Computed values

The (31-2) surface plane of Hf3N5Sc2 (space group C2/m, #12) (slab: large) was studied in BEEF-vdW, on RPBE's structures, where its BEEF-vdW hydrogen adsorption energy E_ads equals -0.38 eV. Hf8O32TcZr7 (space group P1, #1) was studied in r2SCAN (remark: the magnetic order is undecided), where its maximum magnetic moment on an individual atom equals 1.71 Bohr magnetons, its saturation magnetization equals 0.06 T and its ferromagnetic stabilization energy relative to the lowest competing magnetic order equals 0.0 meV per magnetic atom. The (150) surface plane of CSiV3 (space group Cmcm, #63) was studied in r²SCAN+rVV10, where its surface energy γ equals 2.71 J/m². TiSb3C8N8H20F24 (space group P1, #1) was studied in r²SCAN+rVV10 (remark: the magnetic order is undecided), where its maximum magnetic moment on an individual atom equals 0.52 Bohr magnetons, its saturation magnetization equals 0.02 T and its ferromagnetic stabilization energy relative to the lowest competing magnetic order equals 0.0 meV per magnetic atom. Within r2SCAN, the (010) surface plane of Ba5O2P2 (space group Ima2, #46) is found to have a valence band maximum below the vacuum level of 1.82 eV. Al2GeZr (space group I-4m2, #119) was studied in r2SCAN, where its magnetization M equals 0.00 Bohr magnetons per atom. MgHf4N5 (space group C2/m) was studied in r2SCAN, where its formation energy equals -1.81 eV/atom. The neutral point defect V_Te in Ag2SiTe4Zn (space group I-4, #82) was studied in r²SCAN+rVV10, where its vacancy-induced change in total magnetic moment equals 0.00 Bohr magnetons.